Formula	Space group	System	experimental value	Theory	Remark	Result
TiHf5N6	P4/mmm	[100] axis strained uniaxially by +2%	-	AM05	-	volume 11.2 Å³ per atom
ScGa2N3	P63mc	-	-	DFT (r2SCAN)	doubtful: it includes the strain energy of another functional's geometry	formation energy -1.00 eV per atom
MoCoSi4	Cmmm	-	-	PET-OMat-S (machine-learned potential)	-	formation energy -0.15 eV per atom
ZrHfCs2Br6	P-3m1	-	-	PET-OMat-S (machine-learned potential)	-	lowest optical phonon at the zone centre (negative if imaginary) -39.00 cm⁻¹
FeCrAs2	P-3m1	ε_biax = +0.5% in the (0001) plane	-	DFT-PBE	-	strain normal to the (0001) plane -0.390 %
RuCaO2Se	P4/mmm	external pressure of 5 GPa	-	DFT (r2SCAN)	doubtful	spin polarisation near the Fermi level 33.24 %; largest spin moment on one atom 0.590 μB
Ga4P3As	Cm	-	-	HSE06@PBE	-	calculated smallest direct gap 2.198 eV
14H-SiC	-	ε_biax = +1% in the (10-10) plane	unstrained SiC (4H, P63mc): band gap 3.28 eV (300 K)	DFT-PBE	-	calculated band gap 1.68 eV